DFT results

1. TaW2S2Se4 [P3m1]: TM (remark: doubtful: it includes the strain energy of another functional's geometry) enthalpy of formation -0.8 eV/atom
2. In₃P₂Sb [P31m]: DFT (r2SCAN) enthalpy of formation -0.3 eV/atom